Simulation summary

formula & space group & system & functional & remark & result \\
\hline
LaSr4 & R-3m & - & PET-OMAD-S (machine-learned potential) & - & lowest zone-centre optic mode frequency (negative when imaginary) 23.13 1/cm \\
HfZrO$_4$ & P$\bar{4}$m2 & uniaxially strained by +1.6% along [110] & DFT (r2SCAN) & doubtful & directionally averaged hole effective mass (harmonic mean) 1.545 mₑ \\
CuSn$_3$O$_4$ & P4mm & biaxially strained by +3% in the (100) plane & DFT-LDA & doubtful & ΔE vs. the undeformed cell 6.455 meV/atom \\
Ag3Cu3Sn2 & Pmm2 & -1% biaxial strain in the (001) plane & PET-OMat-S (machine-learned potential) & - & ΔE vs. the undeformed cell 0.768 meV/atom; mean in-plane stress σ$_∥$ (positive = tensile) -0.714 GPa \\
InAl$_4$P$_2$As$_3$ & R3m & uniaxially strained by +2% along [0001] & PBE+D3(BJ) & - & calculated band-gap energy 0.8 eV \\
HfW3Si3Ge & Pm & - & DFT (r2SCAN) & - & density of states within about 0.2 eV of the Fermi energy 0.398 states/eV per atom \\
NaLiS$_2$ & P3m1 & - & WC & - & V/N 19 Å3/atom \\
TaMoIrCo$_5$ & Amm2 & - & DFT-LDA & - & net magnetic moment μ 0.0 μB/atom \\
IrCoSi$_2$ & P2$_1$ & uniaxially strained by -1.2% along [001] & PET-OMAD-S (machine-learned potential) & - & V/N 12 Å3/atom \\
MgZnO$_2$ & Cm & 6 GPa & mBJ & - & electron band mass 0.40 mₑ \\
HfZrTi$_2$S$_8$ & Amm2 & - & DFT (PBE) & - & calculated direct band gap 0.294 eV \\
HgBe$_3$S$_3$Se & P3m1 & - & DFT (r2SCAN) & - & C$_{33}$ 199.8 GPa; C$_{44}$ 33.35 GPa; ν$_{VRH}$ 0.277; longitudinal sound velocity v$_l$ (polycrystalline) 5.321 km/s; transverse acoustic velocity v$_T$ in polycrystalline form 2.957 km/s; Debye temperature from elastic constants 377.3 K \\
Co$_3$NiSi$_8$ & Cmmm & 15 GPa & DFT (PBE) & - & density of states within about 0.4 eV of the Fermi energy 0.235 states/eV per atom \\
Co$_2$AgPd & P2/m & uniaxially strained by +1% along [001] & DFT (PBEsol) & - & density of states within about 0.2 eV of the Fermi energy 1.204 states/eV per atom; ⟨v$_F$⟩ 2.740 10⁵ m/s; spin polarization near the Fermi level -75.01 %; largest local magnetic moment (spin contribution) 1.814 μB; ΔE vs. the undeformed cell 0.746 meV/atom; uniaxial stress (tension positive) 1.964 GPa \\
Cs3As5O9 & P31m & - & HSE06@PBE & - & calculated direct band gap 4.346 eV \\
Mg$_3$ZnTe$_4$ & P$\bar{4}$3m & biaxially strained by -1% in the (111) plane & TPSS & - & directionally averaged hole effective mass (harmonic mean) 0.373 mₑ; ΔE vs. the undeformed cell 1.954 meV/atom; mean in-plane stress σ$_∥$ (positive = tensile) -0.692 GPa \\